DFT results

a threefold-coordinated Si atom with one dangling bond and three C neighbours, near the interface between Al2O3 and 4H-SiC(0001) (0.8 Å into the 4H-SiC from interface 1, the Si face, (0001), of 4H-SiC against Al2O3, total charge 0, reaction: Si• + H2 → Si-H + H) was studied in HISS (remark: one path at one site in one model; the same calculation in HSE06 missed its lab check), where its forward barrier equals 0.54 eV, its reverse barrier equals 0.10 eV and its reaction energy (final less initial state) equals 0.44 eV. Within r2SCAN+rVV10, an O dangling bond (backed by one Si) near the interface of SiO2 on Si0.75Ge0.25(001) strained to Si (5.3 Å into the amorphous SiO2 from interface 1, total charge 0, reaction: O-H + H′2 → O-H′ + HH′) (remark: one path at one site in one model; the reactants have a lower arrangement; the same calculation in HSE06 missed its lab check) is found to have a forward barrier of 2.73 eV. Si dangling bond back-bonded to one Ge, one O and one Si near the interface of HfO2/SiO2 on Si0.5Ge0.5(001) pseudomorphically strained to Si (0.7 Å into the Si0.5Ge0.5 from interface 1, the upper (001) face of Si0.5Ge0.5 against SiO2, total charge 0, reaction: Si• + HF → Si-F + H) was studied in RPBE (remark: one path at one site in one model; the released atom ends up bonded, not free; not checked against measurements), where its forward barrier equals 0.87 eV. Within DFT-r2SCAN, near-interface Si dangling bond (back bonds: 2 Si, 1 O) in a Hf0.5Zr0.5O2/SiO2/Si(001) stack (0.5 Å into the Si from interface 4, the lower (001) face of Si against SiO2, total charge 0, reaction: Si• + H2 → Si-H + H) (remark: one path at one site in one model; the released atom ends up bonded, not free; the same calculation in HSE06 missed its lab check) is found to have a forward barrier of 1.08 eV, a reverse barrier of 1.44 eV and a reaction energy (final less initial state) of -0.36 eV. a regular Si-O bond near the interface of SiO2 on the polar faces of 4H-SiC (0.1 Å into the amorphous SiO2 from interface 1, the Si face, (0001), of 4H-SiC against SiO2, total charge 0, reaction: Si-O + H2 → Si-H + H-O) was studied in RPBE (remark: one path at one site in one model; the reactants have a lower arrangement; not checked against measurements), where its forward barrier equals 1.11 eV and its reaction energy (final less initial state) equals 0.36 eV. host Al-O bond close to the interface of an amorphous Al2O3 film on amorphous In3GaZn2O8 (2.8 Å into the amorphous Al2O3 from interface 2, total charge 0, reaction: Al-O + H2O → Al-OH + H-O) was studied in DFT-r2SCAN (remark: one path at one site in one model; the bonds that change differ from those named; may include a change elsewhere in the stack; not checked against measurements), where its forward barrier equals 0.50 eV, its reverse barrier equals 0.17 eV and its reaction energy (final less initial state) equals 0.33 eV. an O vacancy near the interface of monoclinic HfO2(001) on amorphous SiO2 (2.2 Å into the amorphous SiO2 from interface 1, total charge +1, reaction: among the atoms of Si-H-Si, a step that breaks Hf-O, Hf-O, Si-O, Si-O and Si-H and forms Si-Si and O-H) was studied in HISS (remark: one path at one site in one model; a more direct path may be much lower; may include a change elsewhere in the stack; not checked against measurements), where its forward barrier equals 3.84 eV. a Si dangling bond (backed by two O and one Si) near the interface of SiO2 on Si(110) (1.4 Å into the amorphous SiO2 from interface 1, total charge 0, reaction: Si-H + H′2 → Si-H′ + HH′) was studied in RPBE (remark: one path at one site in one model; the same calculation in HSE06 missed its lab check), where its forward barrier equals 1.81 eV, its reverse barrier equals 2.41 eV and its reaction energy (final less initial state) equals -0.60 eV. an As dangling bond (backed by one As, one Ga and one In) near the interface of Al2O3 on As-terminated In0.5Ga0.5As(001) (1.3 Å into the In0.5Ga0.5As from interface 1, the upper As-terminated (001) face of In0.5Ga0.5As against Al2O3, total charge 0, reaction: As• + HF → As-F + H) was studied in r2SCAN+rVV10 (remark: one path at one site in one model; the released atom ends up bonded, not free; an end point may not be fully relaxed; may include a change elsewhere in the stack; more than one step, with one saddle converged; the path dips below its start; not checked against measurements), where its forward barrier equals 1.24 eV. an O vacancy near the interface of amorphous HfO2 on amorphous InGa3Zn2O8 (0.7 Å into the amorphous InGa3Zn2O8 from interface 1, total charge +1, reaction: H in the O vacancy → the vacancy + H on a nearby anion) was studied in HISS (remark: one path at one site in one model; not checked against measurements), where its forward barrier equals 1.04 eV, its reverse barrier equals 1.32 eV and its reaction energy (final less initial state) equals -0.28 eV. an N dangling bond (backed by three Ga) near the interface of Al2SiO5 on GaN(0001) (1.1 Å into the GaN from interface 2, the N face, (000-1), of GaN against Al2SiO5, total charge 0, reaction: N• + H2 → N-H + H) was studied in HISS (remark: one path at one site in one model; the start was held apart, and is no minimum; the released atom ends up bonded, not free; a doubtful saddle; no saddle lies above both ends; not checked against measurements), where its forward barrier equals 0.00 eV. a regular Al-O bond near the interface of amorphous Al2O3 on amorphous SiO2 (0.6 Å into the amorphous Al2O3 from interface 1, total charge 0, reaction: Al-O + H2O → Al-OH + H-O) was studied in RPBE (remark: one path at one site in one model; the bonds that change differ from those named; an end point may not be fully relaxed; more than one step, with one saddle converged; not checked against measurements), where its forward barrier equals 1.08 eV. a Ga dangling bond (backed by three N) near the interface of Si3N4 on the polar faces of GaN (0.6 Å into the GaN from interface 1, the Ga face, (0001), of GaN against Si3N4, total charge 0, reaction: Ga-H + H′2 → Ga-H′ + HH′) was studied in RPBE (remark: one path at one site in one model; the H2 is bound to the site; not checked against measurements), where its forward barrier equals 0.78 eV. Within DFT-HSE06, a Si dangling bond (backed by two Si and one O) near the interface of HfO2/SiO2 on Si(001) (0.6 Å into the Si from interface 1, the upper (001) face of Si against SiO2, total charge 0, reaction: Si-H → bare Si + H in a nearby bond) (remark: one path at one site in one model; this method missed its lab check) is found to have a forward barrier of 3.09 eV. Within HISS, a regular Si-O bond near the interface of HfO2/SiO2 on Si0.75Ge0.25(001) strained to Si (0.5 Å into the amorphous SiO2 from interface 1, the upper (001) face of Si0.75Ge0.25 against SiO2, total charge 0, reaction: Si-O + HF → Si-F + H-O) (remark: one path at one site in one model; may include a change elsewhere in the stack; not checked against measurements) is found to have a forward barrier of 1.03 eV, a reverse barrier of 1.17 eV and a reaction energy (final less initial state) of -0.14 eV. Within r2SCAN+rVV10, missing O atom near the interface of a Si4O5N2 film on Si(001) (4.7 Å into the amorphous Si4O5N2 from interface 1, total charge 0, reaction: among the atoms of Si-Si + a free H atom, a step that forms Si-H) (remark: one path at one site in one model; a more direct path may be much lower; the start was held apart, and is no minimum; a doubtful saddle; no saddle lies above both ends; more than one step, with one saddle converged; not checked against measurements) is found to have a forward barrier of 0.00 eV. Within HISS, an In dangling bond (backed by two As and one O) near the interface of HfO2 on In-terminated InAs(001) (0.3 Å into the InAs from interface 1, the upper cation-terminated (001) face of InAs against HfO2, total charge 0, reaction: In-H → bare In + H in a nearby bond) (remark: one path at one site in one model; the bonds that change differ from those named; not checked against measurements) is found to have a forward barrier of 1.60 eV, a reverse barrier of 0.23 eV and a reaction energy (final less initial state) of 1.37 eV. Within HISS, a regular O atom near the interface of amorphous SiO2 on amorphous InGaZnO4 (2.2 Å into the amorphous InGaZnO4 from interface 1, total charge +1, reaction: O-H → H on another O, sought towards the channel's middle) (remark: one path at one site in one model; not checked against measurements) is found to have a forward barrier of 0.67 eV. Si dangling bond back-bonded to two Si and one O near the Al2O3/Si(001) interface (0.6 Å into the Si from interface 2, the lower (001) face of Si against Al2O3, total charge 0, reaction: Si• + H2O → Si-OH + H) was studied in HISS (remark: one path at one site in one model; the molecule starts bonded to another atom; a route with other bond changes is lower; the released atom ends up bonded, not free; an end point may not be fully relaxed; not checked against measurements), where its forward barrier equals 1.82 eV. an O vacancy near the interface of amorphous HfO2 on amorphous InGaZnO4 (1.5 Å into the amorphous HfO2 from interface 2, total charge +2, reaction: among the atoms of H in the O vacancy + H on a nearby anion, a step that breaks Hf-O, Hf-O, Hf-O and O-H and forms Hf-O, Hf-O and O-H) was studied in HISS (remark: one path at one site in one model; a more direct path may be much lower; not checked against measurements), where its forward barrier equals 1.62 eV and its reverse barrier equals 1.63 eV. Within r2SCAN+rVV10, an N dangling bond (backed by two Si) near the interface of Si3N4 on Si(001) (1.6 Å into the amorphous Si3N4 from interface 1, total charge 0, reaction: N• + H2 → N-H + H) (remark: one path at one site in one model; the bonds that change differ from those named; not checked against measurements) is found to have a forward barrier of 1.25 eV, a reverse barrier of 0.81 eV and a reaction energy (final less initial state) of 0.44 eV. Within HISS, a regular O atom near the interface of amorphous Al2O3 on ZnO(11-20) (5.3 Å into the amorphous Al2O3 from interface 1, total charge +1, reaction: O-H → H on another O, sought towards the channel's middle) (remark: one path at one site in one model; not checked against measurements) is found to have a forward barrier of 1.10 eV, a reverse barrier of 1.12 eV and a reaction energy (final less initial state) of -0.02 eV. Within DFT-r2SCAN, the oxygen vacancy (V_O) close to the interface of arsenic-terminated GaAs(001) with Al2O3 (1.8 Å into the amorphous Al2O3 from interface 1, the upper As-terminated (001) face of GaAs against Al2O3, total charge +1, reaction: H in the O vacancy → the vacancy + H on a nearby anion) (remark: one path at one site in one model; not checked against measurements) is found to have a forward barrier of 2.01 eV, a reverse barrier of 0.81 eV and a reaction energy (final less initial state) of 1.19 eV. Within DFT-r2SCAN, a Ge dangling bond (backed by three Ge) near the interface of Al2O3 on Ge(001) (0.7 Å into the Ge from interface 1, the upper (001) face of Ge against Al2O3, total charge 0, reaction: among the atoms of Ge• + HF, a step that breaks Ge-Ge and O-H and forms Ge-H and Ge-O) (remark: one path at one site in one model; a more direct path may be much lower; not checked against measurements) is found to have a forward barrier of 1.71 eV.